Relaxed structures from a DFT study of interstitial H at the threading edge (a-type) dislocation in AlN (P63mc)

They can include metastable forms and reference structures, such as a clean host or a free molecule. Learned potentials proposed many of the starting structures, and made any amorphous part.

The defect in the dipole's cell (Al340HN340, net moment 1 μB), relaxed in r2SCAN:
681
Lattice="26.4386 0 -0.0002 1.6211 26.9622 -0.0001 0 0 9.9566" pbc="T T T"
Al 22.23 16.181 0.002
Al 18.083 19.374 0.001
Al 24.048 21.784 0.027
N 8.997 9.062 1.82
N 23.647 18.941 1.768
N 20.931 19.146 1.801
N 20.036 21.952 1.835
N 22.166 0.141 1.901
N 18.897 0.185 1.905
N 25.469 0.247 1.9
N 2.358 0.421 1.896
N 15.568 0.385 1.9
N 5.677 0.596 1.898
N 12.251 0.585 1.9
N 8.965 0.675 1.9
N 20.555 2.819 1.896
N 23.786 2.823 1.896
N 0.62 2.926 1.897
N 17.31 2.908 1.899
N 3.937 3.097 1.897
N 14.004 3.094 1.9
N 7.298 3.307 1.9
N 10.648 3.311 1.902
N 19.002 5.525 1.894
N 22.178 5.479 1.892
N 25.363 5.514 1.893
N 2.149 5.636 1.897
N 15.797 5.65 1.899
N 5.445 5.851 1.905
N 12.51 5.874 1.907
N 8.989 6.252 1.932
N 20.663 8.196 1.884
N 23.724 8.182 1.883
N 17.625 8.301 1.885
N 26.779 8.264 1.882
N 3.344 8.446 1.879
N 14.641 8.485 1.881
N 6.226 8.735 1.856
N 11.773 8.766 1.856
N 22.204 10.89 1.875
N 25.189 10.93 1.874
N 19.229 10.978 1.878
N 1.702 11.101 1.875
N 16.293 11.165 1.879
N 4.605 11.355 1.87
N 13.391 11.395 1.872
N 7.499 11.613 1.857
N 10.494 11.626 1.857
N 20.744 13.64 1.869
N 23.689 13.594 1.864
N 17.834 13.85 1.876
N 26.615 13.753 1.867
N 3.079 14.006 1.873
N 14.921 14.061 1.878
N 6.004 14.226 1.869
N 11.992 14.25 1.871
N 8.997 14.308 1.868
N 22.232 16.275 1.865
N 25.118 16.378 1.85
N 19.36 16.518 1.866
N 1.556 16.665 1.873
N 16.448 16.738 1.88
N 4.495 16.868 1.874
N 13.501 16.905 1.878
N 7.488 16.978 1.874
N 10.504 16.989 1.876
N 26.396 19.313 1.872
N 18.051 19.399 1.885
N 2.907 19.505 1.873
N 5.927 19.627 1.878
N 15.076 19.559 1.882
N 8.986 19.679 1.881
N 12.046 19.655 1.882
N 24.216 21.793 1.892
N 27.443 22.047 1.879
N 4.202 22.213 1.886
N 16.851 22.155 1.882
N 7.382 22.313 1.887
N 10.544 22.338 1.889
N 13.697 22.282 1.889
N 22.131 24.386 1.917
N 25.516 24.524 1.908
N 18.735 24.645 1.898
N 2.418 24.719 1.895
N 15.431 24.848 1.896
N 5.706 24.883 1.893
N 8.955 24.976 1.894
N 12.184 24.965 1.895
H 23.673 19.941 2.034
Al 25.906 21.078 2.45
Al 18.92 2.002 2.477
Al 22.168 1.954 2.476
Al 25.441 2.045 2.476
Al 2.311 2.211 2.476
Al 15.621 2.184 2.478
Al 5.647 2.397 2.476
Al 12.292 2.39 2.477
Al 8.973 2.488 2.476
Al 20.58 4.62 2.478
Al 23.776 4.622 2.477
Al 0.561 4.718 2.478
Al 17.375 4.709 2.478
Al 3.834 4.883 2.481
Al 14.113 4.886 2.481
Al 7.191 5.093 2.502
Al 10.753 5.105 2.499
Al 19.11 7.323 2.481
Al 22.189 7.275 2.479
Al 25.278 7.31 2.48
Al 1.911 7.426 2.482
Al 16.06 7.446 2.483
Al 4.915 7.616 2.484
Al 13.075 7.639 2.485
Al 7.749 7.923 2.489
Al 10.26 7.944 2.493
Al 20.692 9.987 2.479
Al 23.709 9.971 2.478
Al 17.704 10.098 2.48
Al 26.716 10.057 2.478
Al 3.237 10.242 2.477
Al 14.762 10.286 2.478
Al 6.138 10.511 2.473
Al 11.864 10.54 2.474
Al 9 10.759 2.472
Al 22.206 12.667 2.476
Al 25.194 12.71 2.474
Al 19.233 12.764 2.478
Al 1.699 12.892 2.474
Al 16.312 12.965 2.477
Al 4.607 13.143 2.474
Al 13.399 13.182 2.476
Al 7.519 13.363 2.477
Al 10.481 13.376 2.477
Al 20.731 15.409 2.476
Al 23.706 15.355 2.472
Al 26.634 15.532 2.468
Al 17.839 15.643 2.477
Al 3.087 15.799 2.473
Al 14.924 15.854 2.478
Al 6.018 15.999 2.476
Al 11.981 16.023 2.478
Al 8.998 16.077 2.477
Al 22.236 18.016 2.475
Al 25.126 18.126 2.47
Al 19.413 18.294 2.479
Al 1.498 18.463 2.47
Al 16.508 18.53 2.482
Al 4.449 18.653 2.474
Al 13.533 18.69 2.478
Al 7.468 18.758 2.475
Al 10.509 18.77 2.477
Al 18.324 21.167 2.493
Al 2.654 21.279 2.464
Al 15.228 21.342 2.477
Al 5.82 21.409 2.47
Al 12.103 21.44 2.475
Al 8.968 21.463 2.473
Al 23.895 23.536 2.473
Al 20.358 23.734 2.49
Al 27.245 23.821 2.466
Al 17.022 23.938 2.479
Al 4.102 23.995 2.47
Al 7.35 24.102 2.472
Al 10.564 24.128 2.474
Al 13.776 24.072 2.475
Al 22.153 26.238 2.476
Al 25.46 26.32 2.474
Al 18.809 26.445 2.479
Al 2.353 26.505 2.473
Al 15.488 26.643 2.476
Al 5.671 26.674 2.473
Al 8.955 26.774 2.474
Al 12.21 26.765 2.474
Al 21.242 20.779 2.575
N 7.717 7.837 4.342
N 10.29 7.848 4.343
N 9.002 10.729 4.329
N 23.712 15.338 4.343
N 22.245 18.008 4.329
N 25.102 18.116 4.335
N 18.918 2.021 4.388
N 22.169 1.972 4.388
N 25.442 2.068 4.386
N 2.313 2.241 4.386
N 15.619 2.21 4.388
N 5.652 2.425 4.391
N 12.289 2.415 4.392
N 8.973 2.511 4.392
N 20.581 4.631 4.382
N 23.776 4.636 4.381
N 0.558 4.736 4.382
N 17.378 4.722 4.384
N 3.831 4.906 4.386
N 14.118 4.905 4.388
N 7.211 5.129 4.394
N 10.741 5.134 4.395
N 19.115 7.32 4.373
N 22.19 7.276 4.373
N 25.274 7.31 4.372
N 1.897 7.42 4.369
N 16.076 7.435 4.371
N 4.885 7.593 4.363
N 13.108 7.612 4.364
N 20.69 9.978 4.367
N 23.71 9.964 4.366
N 26.721 10.045 4.365
N 17.699 10.082 4.368
N 3.243 10.223 4.364
N 14.758 10.264 4.368
N 6.144 10.482 4.354
N 11.862 10.51 4.355
N 19.222 12.746 4.364
N 22.204 12.656 4.359
N 25.204 12.696 4.358
N 1.715 12.872 4.362
N 16.299 12.942 4.368
N 4.623 13.12 4.361
N 13.387 13.16 4.364
N 7.529 13.343 4.352
N 10.475 13.355 4.353
N 20.721 15.393 4.351
N 26.647 15.513 4.353
N 17.828 15.621 4.368
N 3.101 15.777 4.362
N 14.914 15.834 4.368
N 6.029 15.983 4.361
N 11.974 16.008 4.364
N 9 16.065 4.361
N 19.426 18.277 4.366
N 1.499 18.437 4.359
N 16.514 18.516 4.372
N 4.452 18.641 4.367
N 13.534 18.68 4.372
N 7.47 18.753 4.369
N 10.509 18.764 4.37
N 21.374 20.816 4.357
N 25.954 21.066 4.38
N 18.365 21.178 4.385
N 2.657 21.282 4.381
N 15.24 21.345 4.383
N 5.819 21.416 4.378
N 12.107 21.445 4.379
N 8.969 21.47 4.377
N 23.869 23.564 4.404
N 20.353 23.734 4.394
N 27.247 23.848 4.387
N 4.103 24.018 4.384
N 17.028 23.953 4.391
N 7.352 24.12 4.383
N 10.567 24.143 4.383
N 13.78 24.087 4.386
N 22.148 26.255 4.396
N 25.458 26.342 4.392
N 2.356 26.538 4.386
N 18.806 26.469 4.39
N 5.675 26.703 4.386
N 15.487 26.668 4.389
N 8.957 26.796 4.387
N 12.21 26.785 4.387
Al 5.433 5.86 4.941
Al 12.525 5.88 4.94
Al 8.992 6.308 4.861
Al 8.999 9.003 4.942
Al 22.233 16.257 4.943
Al 18.894 0.21 4.962
Al 22.168 0.162 4.964
Al 25.47 0.271 4.964
Al 15.567 0.413 4.965
Al 2.359 0.451 4.964
Al 5.679 0.621 4.962
Al 12.249 0.607 4.963
Al 8.965 0.695 4.962
Al 20.556 2.835 4.964
Al 23.788 2.842 4.963
Al 0.62 2.95 4.962
Al 17.31 2.929 4.962
Al 3.936 3.124 4.96
Al 14.004 3.118 4.96
Al 7.299 3.334 4.954
Al 10.648 3.336 4.955
Al 19.007 5.533 4.962
Al 22.179 5.488 4.963
Al 25.36 5.526 4.961
Al 2.14 5.648 4.957
Al 15.808 5.659 4.957
Al 20.664 8.192 4.965
Al 23.724 8.18 4.965
Al 17.628 8.292 4.966
Al 26.777 8.26 4.964
Al 3.339 8.433 4.965
Al 14.648 8.468 4.966
Al 6.23 8.701 4.956
Al 11.769 8.728 4.956
Al 22.204 10.88 4.966
Al 25.196 10.919 4.965
Al 19.222 10.963 4.967
Al 1.713 11.084 4.964
Al 16.284 11.144 4.967
Al 4.619 11.332 4.962
Al 13.38 11.37 4.964
Al 7.512 11.584 4.961
Al 10.484 11.597 4.961
Al 20.736 13.625 4.966
Al 23.695 13.58 4.964
Al 26.631 13.735 4.963
Al 17.82 13.827 4.968
Al 3.097 13.983 4.962
Al 14.906 14.038 4.966
Al 6.019 14.205 4.963
Al 11.979 14.229 4.966
Al 8.998 14.292 4.963
Al 25.127 16.359 4.963
Al 19.352 16.496 4.975
Al 1.57 16.642 4.96
Al 16.44 16.716 4.969
Al 4.505 16.851 4.965
Al 13.492 16.888 4.969
Al 7.491 16.967 4.966
Al 10.501 16.978 4.967
Al 23.635 18.991 4.995
Al 20.948 19.144 5.029
Al 26.389 19.291 4.956
Al 18.067 19.385 4.971
Al 2.897 19.492 4.968
Al 15.082 19.548 4.974
Al 5.923 19.623 4.968
Al 12.047 19.65 4.97
Al 8.985 19.676 4.968
Al 24.216 21.751 4.96
Al 27.445 22.064 4.973
Al 4.2 22.225 4.967
Al 16.866 22.158 4.983
Al 7.381 22.324 4.966
Al 10.545 22.346 4.967
Al 13.701 22.288 4.97
Al 22.129 24.41 4.963
Al 25.512 24.531 4.963
Al 2.417 24.747 4.965
Al 18.74 24.668 4.977
Al 5.707 24.905 4.965
Al 15.433 24.868 4.969
Al 8.956 24.993 4.965
Al 12.185 24.981 4.966
Al 20.082 21.939 5.059
N 6.226 8.734 6.834
N 11.772 8.767 6.834
N 8.997 9.062 6.798
N 4.606 11.354 6.849
N 7.499 11.613 6.835
N 10.494 11.627 6.835
N 20.739 13.626 6.844
N 23.694 13.58 6.84
N 26.615 13.754 6.848
N 6.004 14.226 6.848
N 11.992 14.25 6.849
N 8.997 14.308 6.846
N 22.231 16.206 6.8
N 25.113 16.378 6.836
N 1.556 16.664 6.85
N 23.597 18.976 6.848
N 26.387 19.304 6.836
N 22.164 0.141 6.881
N 18.896 0.196 6.88
N 25.465 0.24 6.878
N 2.355 0.418 6.875
N 15.565 0.394 6.878
N 5.677 0.595 6.876
N 12.25 0.585 6.878
N 8.965 0.675 6.878
N 20.556 2.821 6.874
N 23.786 2.822 6.874
N 0.619 2.924 6.875
N 17.31 2.911 6.877
N 3.937 3.096 6.876
N 14.002 3.097 6.877
N 7.298 3.306 6.879
N 10.648 3.312 6.88
N 19.002 5.526 6.872
N 22.179 5.479 6.87
N 25.363 5.514 6.871
N 2.149 5.634 6.875
N 15.797 5.651 6.877
N 5.445 5.851 6.883
N 12.509 5.875 6.885
N 8.989 6.252 6.91
N 20.663 8.195 6.862
N 23.725 8.18 6.861
N 17.624 8.3 6.863
N 26.779 8.263 6.86
N 3.344 8.446 6.857
N 14.641 8.486 6.859
N 22.204 10.885 6.852
N 25.191 10.926 6.851
N 19.227 10.974 6.855
N 1.702 11.101 6.854
N 16.293 11.167 6.859
N 13.391 11.395 6.85
N 17.836 13.855 6.859
N 3.079 14.006 6.852
N 14.921 14.062 6.856
N 19.373 16.535 6.864
N 16.45 16.74 6.858
N 4.494 16.868 6.852
N 13.502 16.905 6.856
N 7.487 16.978 6.853
N 10.504 16.989 6.854
N 21.019 19.184 6.904
N 18.068 19.402 6.856
N 2.898 19.502 6.854
N 5.924 19.626 6.857
N 15.083 19.556 6.863
N 8.985 19.678 6.859
N 12.048 19.654 6.861
N 24.056 21.764 6.874
N 20.017 21.982 6.906
N 27.404 22.036 6.877
N 16.86 22.146 6.882
N 4.192 22.209 6.868
N 7.379 22.312 6.867
N 10.544 22.337 6.868
N 13.7 22.28 6.87
N 22.126 24.405 6.888
N 25.498 24.501 6.881
N 2.41 24.712 6.875
N 18.729 24.672 6.886
N 15.433 24.847 6.878
N 5.704 24.881 6.872
N 8.955 24.975 6.873
N 12.185 24.964 6.874
Al 23.709 15.335 7.446
Al 26.632 15.536 7.449
Al 22.231 17.908 7.432
Al 25.088 18.144 7.437
Al 1.484 18.459 7.45
Al 22.605 20.502 7.412
Al 25.858 21.035 7.44
Al 18.429 21.182 7.42
Al 2.638 21.274 7.448
Al 15.243 21.341 7.449
Al 23.843 23.576 7.443
Al 20.352 23.692 7.431
Al 17.036 23.933 7.444
Al 22.143 26.244 7.448
Al 18.807 26.455 7.448
Al 18.92 2.007 7.453
Al 22.169 1.954 7.453
Al 25.439 2.041 7.454
Al 2.31 2.209 7.455
Al 15.619 2.189 7.454
Al 5.646 2.396 7.455
Al 12.292 2.39 7.455
Al 8.972 2.488 7.455
Al 20.58 4.621 7.455
Al 23.776 4.622 7.455
Al 0.56 4.717 7.456
Al 17.374 4.711 7.456
Al 3.834 4.882 7.459
Al 14.112 4.887 7.459
Al 7.19 5.093 7.481
Al 10.752 5.105 7.477
Al 19.109 7.323 7.459
Al 22.19 7.275 7.457
Al 25.279 7.309 7.458
Al 1.911 7.425 7.46
Al 16.06 7.446 7.461
Al 4.915 7.615 7.463
Al 13.075 7.64 7.463
Al 7.75 7.923 7.468
Al 10.26 7.944 7.471
Al 20.692 9.985 7.457
Al 23.71 9.969 7.455
Al 17.702 10.097 7.458
Al 26.717 10.055 7.456
Al 3.237 10.242 7.455
Al 14.762 10.288 7.457
Al 6.139 10.511 7.451
Al 11.864 10.54 7.453
Al 9 10.76 7.45
Al 22.206 12.662 7.451
Al 25.198 12.704 7.452
Al 19.23 12.759 7.455
Al 1.7 12.893 7.452
Al 16.313 12.969 7.456
Al 4.607 13.143 7.452
Al 13.4 13.183 7.454
Al 7.519 13.363 7.455
Al 10.481 13.376 7.456
Al 20.728 15.39 7.451
Al 17.846 15.657 7.456
Al 3.085 15.799 7.451
Al 14.927 15.856 7.455
Al 6.018 16 7.455
Al 11.982 16.023 7.456
Al 8.998 16.077 7.456
Al 19.47 18.353 7.452
Al 16.532 18.537 7.454
Al 4.444 18.653 7.453
Al 13.539 18.69 7.455
Al 7.467 18.758 7.454
Al 10.51 18.77 7.455
Al 5.815 21.408 7.45
Al 12.105 21.44 7.452
Al 8.967 21.463 7.452
Al 27.232 23.815 7.451
Al 4.098 23.993 7.45
Al 7.349 24.101 7.451
Al 10.565 24.128 7.452
Al 13.78 24.07 7.452
Al 25.454 26.312 7.452
Al 2.35 26.501 7.453
Al 15.49 26.643 7.452
Al 5.67 26.673 7.452
Al 8.954 26.773 7.452
Al 12.21 26.764 7.452
N 25.275 7.309 9.35
N 1.898 7.419 9.347
N 16.075 7.435 9.35
N 4.885 7.592 9.341
N 13.108 7.613 9.343
N 7.717 7.837 9.321
N 10.29 7.849 9.322
N 20.689 9.974 9.345
N 23.711 9.96 9.344
N 26.723 10.042 9.343
N 17.697 10.08 9.347
N 3.244 10.223 9.343
N 14.758 10.266 9.346
N 6.144 10.483 9.332
N 11.861 10.51 9.333
N 9.002 10.73 9.307
N 22.203 12.646 9.338
N 19.215 12.736 9.342
N 25.209 12.686 9.336
N 1.716 12.873 9.34
N 16.3 12.946 9.346
N 4.622 13.121 9.339
N 13.387 13.161 9.342
N 7.529 13.343 9.33
N 10.475 13.356 9.331
N 23.717 15.308 9.325
N 20.713 15.359 9.333
N 26.644 15.516 9.333
N 17.835 15.633 9.345
N 3.098 15.779 9.341
N 14.917 15.836 9.347
N 6.027 15.984 9.339
N 11.975 16.008 9.342
N 8.999 16.065 9.339
N 22.236 17.852 9.288
N 25.084 18.12 9.301
N 19.459 18.318 9.338
N 1.479 18.44 9.341
N 4.443 18.643 9.345
N 7.467 18.753 9.347
N 10.509 18.764 9.348
N 18.917 2.028 9.367
N 22.17 1.975 9.366
N 25.442 2.067 9.364
N 2.312 2.239 9.364
N 15.617 2.215 9.366
N 5.652 2.424 9.369
N 12.289 2.415 9.37
N 8.973 2.511 9.37
N 20.582 4.633 9.36
N 23.776 4.636 9.359
N 0.558 4.735 9.36
N 17.377 4.725 9.362
N 3.831 4.905 9.364
N 14.117 4.906 9.366
N 7.211 5.128 9.372
N 10.741 5.134 9.373
N 19.114 7.319 9.351
N 22.19 7.275 9.351
N 16.531 18.52 9.352
N 13.538 18.68 9.35
N 22.582 20.563 9.355
N 25.833 21.04 9.356
N 18.4 21.165 9.363
N 2.627 21.279 9.358
N 15.246 21.341 9.36
N 5.81 21.415 9.356
N 12.108 21.443 9.357
N 8.967 21.469 9.356
N 23.839 23.604 9.374
N 20.364 23.759 9.373
N 27.227 23.84 9.365
N 4.096 24.015 9.362
N 17.036 23.953 9.368
N 7.35 24.119 9.361
N 10.567 24.142 9.361
N 13.782 24.085 9.364
N 22.141 26.27 9.375
N 25.456 26.342 9.368
N 2.352 26.532 9.365
N 18.806 26.489 9.367
N 5.674 26.701 9.365
N 15.488 26.669 9.367
N 8.957 26.796 9.365
N 12.21 26.785 9.366
Al 8.992 6.308 9.84
Al 18.895 0.223 9.943
Al 22.169 0.167 9.94
Al 25.468 0.27 9.942
Al 2.357 0.448 9.942
Al 15.562 0.423 9.943
Al 5.678 0.62 9.94
Al 12.248 0.608 9.941
Al 8.965 0.694 9.94
Al 20.557 2.838 9.942
Al 23.789 2.843 9.941
Al 0.62 2.949 9.94
Al 17.309 2.933 9.941
Al 3.936 3.123 9.938
Al 14.003 3.121 9.939
Al 7.298 3.334 9.932
Al 10.648 3.336 9.933
Al 19.007 5.534 9.94
Al 22.18 5.488 9.941
Al 25.36 5.525 9.939
Al 2.14 5.647 9.935
Al 15.807 5.66 9.936
Al 5.433 5.86 9.919
Al 12.524 5.881 9.918
Al 20.664 8.19 9.944
Al 23.725 8.178 9.943
Al 17.627 8.291 9.944
Al 26.778 8.258 9.943
Al 3.339 8.433 9.943
Al 14.648 8.469 9.944
Al 6.23 8.701 9.934
Al 11.768 8.729 9.935
Al 8.999 9.003 9.92
Al 22.204 10.873 9.945
Al 25.198 10.913 9.944
Al 19.219 10.957 9.946
Al 1.713 11.084 9.942
Al 16.284 11.146 9.944
Al 4.619 11.332 9.94
Al 13.379 11.37 9.943
Al 7.512 11.584 9.939
Al 10.484 11.597 9.94
Al 20.73 13.603 9.946
Al 23.7 13.56 9.944
Al 26.63 13.736 9.94
Al 17.822 13.831 9.942
Al 3.097 13.985 9.94
Al 14.906 14.039 9.945
Al 6.019 14.205 9.942
Al 11.979 14.229 9.944
Al 8.998 14.292 9.941
Al 25.117 16.361 9.931
Al 19.368 16.503 9.933
Al 1.565 16.644 9.939
Al 16.442 16.717 9.947
Al 4.502 16.852 9.943
Al 13.493 16.887 9.947
Al 7.49 16.967 9.944
Al 10.501 16.978 9.945
Al 23.562 18.953 9.852
Al 21.055 19.096 9.883
Al 26.358 19.284 9.945
Al 2.884 19.492 9.945
Al 15.087 19.544 9.949
Al 5.918 19.622 9.946
Al 12.048 19.648 9.947
Al 8.983 19.676 9.946
Al 27.387 22.047 9.937
Al 19.906 22.08 9.944
Al 4.185 22.222 9.943
Al 16.852 22.161 9.94
Al 7.376 22.322 9.944
Al 10.544 22.345 9.945
Al 13.702 22.287 9.946
Al 22.143 24.441 9.949
Al 25.498 24.531 9.95
Al 2.408 24.738 9.943
Al 18.719 24.71 9.944
Al 5.703 24.903 9.943
Al 15.431 24.87 9.944
Al 8.955 24.992 9.943
Al 12.185 24.98 9.943
